With RPBE on r2SCAN geometries, we obtain for Co diffusion via vacancies in TaC (space group Fm-3m, #225) (substitutional on the Ta site, paired with V_Ta) (remark: the same calculation in r2SCAN missed its lab check) an activation energy of diffusion at a fixed vacancy concentration of 3.96 eV. Calculations on the vacancy-mediated Al self-diffusion jump in AuAl (space group P2_1/m, #11) (jump between equivalent 2e Al sites (nearest neighbor Au at 2.59 Å), distance 2.94 Å, vector (-0.11, -0.5, 0.36) in fractional coordinates, β = 92°) with RPBE + a wind-force scattering model (remark: the same calculation in r2SCAN missed its lab check) yield an electron-wind coefficient K, the wind's effective charge times the resistivity (negative if pushed along the electron flow) (current along the jump) of -66 μΩ cm. With r2SCAN, we obtain for an O atom (neighbours Ga at 1.84 Å (which has 3 O), Ga at 1.89 Å (4 O), Zn at 2.01 Å (4 O); 1.87 Å from the defect) at an O vacancy holding one H (charge -1; as H on metal; the missing O was bonded to 3 Ga; nearest metals Ga at 1.4 Å, In at 2.1 Å, Zn at 2.4 Å, Ga at 3.3 Å and Ga at 3.4 Å) in amorphous In-Ga-Zn oxide (In:Ga:Zn = 1:3:2) (remark: such values missed their lab check; a learned potential made the glass; metals trap two of the electrons, and in HSE06 such forms are almost never as stable as charge +1; the sign means little, as η is near 1) a quadrupole coupling C_Q of ¹⁷O of 4.27 MHz and a field-gradient asymmetry η of 0.93. Calculations on gaseous Sr(C5Me5) (name: (pentamethylcyclopentadienyl)strontium) with ωB97M-V without VV10//ωB97X-D3(BJ) (remark: not checked against measurements) yield a mean static electronic polarizability of 39.9 Å³. Calculations on one He atom in Al3O3N in non-crystalline form (guest in the ring of 4 Al, 1 N and 3 O forming one cell's bottleneck, centered 1.7 Å from the nearest atom of the guest-free glass, with a closest He–Al contact of 1.87 Å) with transition-state theory on r2SCAN+rVV10 (remark: not checked against measurements; a learned potential made the glass; uncertain by an order of magnitude or more; a real film may be far more permeable) yield a log10 of the permeability in mol/(m s Pa) (that cell's, dilute gas, 25 °C) of -46.3, a log10 of the permeability in mol/(m s Pa) (that cell's, dilute gas, 200 °C) of -34.2 and a log10 of the permeability in mol/(m s Pa) (that cell's, dilute gas, 400 °C) of -28.1. With LAK on r2SCAN geometries, we obtain for a Zn atom (neighbours O at 1.88, 1.90 and 2.01 Å; nearest metal Zn at 2.91 Å; 1.97 Å from the defect) at an O vacancy (charge +1; the missing O was bonded to 1 Ga and 2 Zn; nearest metals Ga at 1.8 Å, Zn at 1.9 Å, Zn at 2.0 Å, Zn at 3.2 Å and Ga at 3.2 Å) in amorphous Ga-Zn oxide (Ga:Zn = 1:5) (remark: not checked against measurements; a learned potential made the glass; the isotropic part lacks core polarization; this form is never the stable one in HSE06) an isotropic ⁶⁷Zn hyperfine coupling of 35.6 MHz, a principal ⁶⁷Zn hyperfine value (smallest in size) of 27.4 MHz, a principal ⁶⁷Zn hyperfine value (middle in size) of 32.0 MHz and a principal ⁶⁷Zn hyperfine value (largest in size) of 47.3 MHz. With self-consistent HSE06 on r2SCAN+rVV10 geometries, we obtain for a wurtzite-phase Al0.67Sc0.33N (0001) layer between two grounded N-terminated WN (0001) contacts (thickness 8 cation layers, zigzag-chain ordering of the minority cation, WN in the NiAs structure strained to the film's in-plane lattice, single domain, abrupt interfaces) (remark: not checked against measurements; an electrode reconstructed; a band edge is near the Fermi level in r2SCAN+rVV10, so carriers may spill into the film; a hybrid is unreliable in the metal) an out-of-plane electric field in the film (negative if it opposes the polarization) of 1.8 MV/cm. Calculations on WO2I adsorbed on Si-terminated tetragonal WSi2(112) with rev-vdW-DF2 (remark: this method missed its lab check on binding energies) yield a harmonic free energy of adsorption at 10 Pa (200 °C) of -3.50 eV, a harmonic free energy of adsorption at 10 Pa (300 °C) of -3.19 eV and a harmonic free energy of adsorption at 10 Pa (400 °C) of -2.88 eV. Calculations on gaseous ScH (name: scandium monohydride) with binary-encounter-Bethe (BEB) theory on Hartree-Fock orbitals with an ωB97M-V threshold (remark: not checked against measurements; its ionization threshold is unsure; Hartree-Fock's electronic state may differ from DFT's; a ground state's spin is unsure; spin-contaminated) yield a total electron-impact ionization cross section at 8 eV of 0.758 Å², a total electron-impact ionization cross section at 10 eV of 1.55 Å², a total electron-impact ionization cross section at 12 eV of 2.50 Å², a total electron-impact ionization cross section at 15 eV of 3.63 Å², a total electron-impact ionization cross section at 20 eV of 4.78 Å² and a total electron-impact ionization cross section at 30 eV of 5.66 Å². With HSE06+rVV10 on r2SCAN+rVV10 geometries, we obtain for one Pt adatom on unsupported monolayer 1H-MoS2 with both S sites of one vertical column occupied by O (initial adsorption site, periodic layer of 81 atoms per supercell) a highest filled level relative to the vacuum (on the atom's side) of -6.07 eV and a lowest empty level relative to the vacuum (on the atom's side) of -4.20 eV. With HSE06, we obtain for Cu on Hf's site in monoclinic HfO2 (space group P21/c) (charge -2, spin 1/2, about C1 symmetry, nucleus: Hf with 7 O at 2.01 to 2.27 Å, 3.6 Å from the atom with the most spin) (remark: hardly checked against measurements for such a metal; the isotropic part lacks core polarization) a principal ¹⁷⁷Hf hyperfine value (smallest in size) of 6.79 MHz, a principal ¹⁷⁷Hf hyperfine value (middle in size) of 7.14 MHz and a principal ¹⁷⁷Hf hyperfine value (largest in size) of 8.66 MHz. With PBEsol ΔSCF on r2SCAN+rVV10 geometries, we obtain for a Zr atom (bonded to 4 I) of gaseous zirconium tetraiodide (ZrI4) (isolated molecule) (remark: its lab check passed, but lacked some of these elements; less sure for a transition metal in a compound) a core-level Zr 3d5/2 binding-energy shift (relative to Zr bonded to 4 Cl in gaseous ZrCl4) of -1.23 eV. Calculations on dissociative electron capture by gaseous ClOF to give ClO⁻ and atomic fluorine with ωB97M-V//ωB97X-D3(BJ) (remark: not checked against measurements) yield a thermochemical threshold energy at 0 K of -0.66 eV. Calculations on the reaction N-H* + MoCl5 → N-MoCl4* + HCl at a full inhibitor layer of acetic acid (bound by AcOH + NH2* → C2H3O2* + NH3; 4.3 per nm²), less one molecule per cell, on a-Si3N4 with 4.3 NH2/nm² and 4.3 NH/nm² (lateral cell area 1.16 nm², under 10 Pa of gas) with transition-state theory on rev-vdW-DF2//r2SCAN+rVV10 (remark: not checked against measurements; its edge-sharing tetrahedra may be unusually reactive; one patch of a glass that a learned potential made; the by-product is still bonded; the slab has a lower form; with estimated vibrations) yield a Arrhenius activation energy of desorption of the gaseous product (400 °C) of 0.44 eV and a log10 of the rate constant of desorption of the gaseous product in s⁻¹ (400 °C) of 12.7. With r2SCAN, we obtain for an O atom (bonded to 2 In and 1 Ga; 2.58 Å from the defect) at interstitial H (charge -1; as H on metal; nearest metals Ga at 1.8 Å, In at 2.1 Å, Zn at 2.6 Å, Zn at 2.7 Å and In at 3.0 Å) in amorphous In-Ga-Zn oxide (In:Ga:Zn = 2:1:1) (remark: such values missed their lab check; a learned potential made the glass; usually not the lowest form at this charge) a quadrupole coupling C_Q of ¹⁷O of 4.24 MHz and a field-gradient asymmetry η of 0.51. With CCSD(T)//PBE0-D3(BJ), we obtain for the gas-phase reaction [AlF3]2 → 2 AlF3 a dissociation enthalpy at 298 K of 207.6 kJ/mol. With r2SCAN+rVV10, we obtain for the reaction Hf(NEtMe)4 → C12H31HfN4* + H* (by C-H scission, on the surface's metal atoms; Hf(NEtMe)4 = tetrakis(ethylmethylamido)hafnium) on W(110), with half a layer of O in threefold hollows (2×1) (1.13 nm² cell) (remark: this method missed its lab check on barriers; crowded by its periodic images) an activation barrier (from the adsorbed state) of 0.48 eV and a transition-state energy (relative to the separated reactants) of -2.25 eV. With scalar-relativistic Hartree-Fock, we obtain for the isolated neutral Na–Se diatomic system (lowest-energy state found, zero impact parameter, as a function of c.m. collision energy) (remark: not checked against measurements) a distance of closest approach (at 1 eV) of 1.963 Å, a distance of closest approach (at 3 eV) of 1.786 Å, a distance of closest approach (at 10 eV) of 1.502 Å, a distance of closest approach (at 30 eV) of 1.185 Å, a distance of closest approach (at 100 eV) of 0.894 Å and a distance of closest approach (at 300 eV) of 0.678 Å. Calculations on an O atom (of a hydroxyl; neighbours Zn at 2.09 Å (which has 5 O), In at 2.13 Å (6 O); H at 0.978 Å; 0.98 Å from the defect) at interstitial H (charge -1; as a hydroxyl; nearest metals In at 2.5 Å, In at 2.6 Å, Zn at 2.6 Å, Zn at 2.7 Å and In at 2.9 Å) in amorphous oxide with a metal composition of In:Ga:Zn = 5:1:6 with r2SCAN ΔSCF (remark: a learned potential made the glass; it may ionize in a larger cell; metals trap two of the electrons, and in HSE06 such forms are almost never as stable as charge +1; includes a lasting rearrangement of the glass; without the cell's charged background, about 0.2 eV higher per unit of positive charge) yield a core-level O 1s binding-energy shift (relative to its element's mean in the defect-free film) of 0.31 eV. With r2SCAN, we obtain for interstitial N at the Σ5 (310)[001] symmetric tilt grain boundary in CsCl-type RuAl (1.18 solute atoms per nm²) (remark: not checked against measurements) a segregation energy from the same sort of site in bulk RuAl (negative if bound) (most stable site) of -0.66 eV. Calculations on interstitially dissolved oxygen just under the stepped (10-15) face of ruthenium (O areal density 1.0 nm⁻², energetically preferred site between 2.15 and 4.3 Å deep) with rev-vdW-DF2 yield a height of O above the clean surface's top atoms of -3.38 Å, a distance from O to the nearest Ru of 1.88 Å and a Bader charge of O of -0.92 e. With r2SCAN+rVV10, we obtain for Pb replacing B in h-BN (space group P6_3/mmc, #194) a Bader charge of the Pb atom (defect charge +1) of 1.76 e and a Bader charge of the Pb atom (defect charge -1) of 1.12 e. Calculations on Ni(tmeda) adsorbed on Ni/Si-terminated NiSi(111) (tmeda: tetramethylethylenediamine) with r2SCAN+rVV10//rev-vdW-DF2 (remark: the same calculation in rev-vdW-DF2 missed its lab check) yield a formation energy (against Ni(s), CH4(g), NH3(g) and H2(g)) of 3.46 eV. With optB88-vdW//rev-vdW-DF2, we obtain for Co(CH2CHCH)_ads → Co_ads + CH2CHCH_ads on cobalt (0001) (remark: the same calculation in rev-vdW-DF2 missed its lab check; the saddle has no imaginary mode on a rigid slab) an activation barrier from the adsorbed reactant of 0.07 eV. Calculations on the gas-phase oxidative addition CuCp + Si2H6 → Cu(SiH3)2Cp with CCSD(T)//ωB97X-D3(BJ) (remark: the same calculation in ωB97M-V missed its lab check on transition metals' reaction enthalpies; the bond is only partly broken in the product) yield a reaction enthalpy at 298 K of -134.1 kJ/mol. With HSE06, we obtain for interstitial H near the interface of Al2O3 on As-terminated In0.5Ga0.5As(001) (0.3 Å into the amorphous Al2O3 from interface 2, the lower As-terminated (001) face of In0.5Ga0.5As against Al2O3, bonded to 1 O at charge +1, bonded to 2 Al at charge -1) (remark: one site in one model; the H stays a proton, with its electrons on the stack's own atoms; this method missed its lab check) an isotropic In-115 hyperfine coupling of the atom with the most spin (charge state 0) of 3029.9 MHz. Calculations on an O atom (bonded to 1 H at 0.97 Å and 3 Hf at 2.15 to 2.33 Å; bonded to the added H; 4.4 Å into the amorphous HfO2 from the interface) at interstitial H (charge +1; 4.6 Å into the amorphous HfO2 from the interface) in a stack of non-crystalline HfO2 layer over a non-crystalline SiO2 underlayer with PBEsol ΔSCF on HSE06 geometries (remark: atoms' shifts narrowly missed their lab check; one small model of the interface) yield a core-level O 1s binding-energy shift (relative to the same atom without the defect) of 2.33 eV, an initial-state part of the O 1s shift (relative to the same atom without the defect) of 1.64 eV and a final-state (screening) part of the O 1s shift (relative to the same atom without the defect) of 0.69 eV. Calculations on the intermediate in the aqueous cleavage of the Si-O bond of Si(C3H7)(OH)2-OSiH3 (a cluster model of a low-k film or a silane's monolayer) by OH⁻ (3 further explicit waters, etchant at 1 mol/L, associative path; at this point: adduct) with ωB97M-V/SMD//B3LYP-D4 yield a Si-O Wiberg bond order (bond to the leaving group) of 0.52, an intrinsic atomic orbital charge on the central Si of 1.75 e and an intrinsic atomic orbital charge on the leaving O of -1.05 e. With PBE0-D3(BJ)//ωB97X-D3(BJ), we obtain for the gas-phase dissociation BCl2(OiPr) → BCl(OiPr) + Cl (remark: not checked against measurements) a bond dissociation energy at 0 K of 5.07 eV. With HSE06 on r2SCAN geometries, we obtain for hydrogen-doped SnO2 (P42/mnm) with [H_O] = 8.6×10²⁰ cm⁻³ (1.56% of that sublattice) (neutral dopants in a periodic supercell, undoped r2SCAN lattice parameters, without SOC) (remark: this method missed its lab check; the Fermi level is uncertain) a Fermi level above the valence band edge of 3.913 eV and a rise of the absorption edge of 1.252 eV. With harmonic transition-state theory on optB88-vdW//rev-vdW-DF2, we obtain for the reaction HF* → F* + H* on Mo/N-terminated β-Mo2N(001) (remark: the same calculation in rev-vdW-DF2 missed its lab check on barriers) a log10 of the forward rate constant in s⁻¹ (200 °C) of 13.0, a log10 of the forward rate constant in s⁻¹ (300 °C) of 13.0, a log10 of the forward rate constant in s⁻¹ (400 °C) of 12.9, a log10 of the backward rate constant in s⁻¹ (300 °C, per site at unit coverages) of 0.1 and a log10 of the reaction probability per collision from the gas (300 °C) of 0.0. Calculations on gaseous AsF2Br (name: bromodifluoroarsine) with ωB97M-V//ωB97X-D3(BJ) yield a Br 4p share of the orbital emptied by vertical ionization of 76 %, a As 4p share of the orbital emptied by vertical ionization of 8 %, a As 4s share of the orbital emptied by vertical ionization of 8 %, a F 2p share of the orbital emptied by vertical ionization of 7 % and a root-mean-square radius of the orbital emptied by vertical ionization of 1.7 Å.